Simulation summary

| crystal | symmetry | method | formation energy per atom [eV atom⁻¹] |
|---|---|---|---|
| MgHf<sub>2</sub>Pt<sub>4</sub>Zn | R-3m | MACE-MPA-0 (machine-learned potential) | -0.95 |
| ordered ScP<sub>0.5</sub>As<sub>0.5</sub> | P6<sub>3</sub>/mmc | HSE06 hybrid DFT | -1.62 |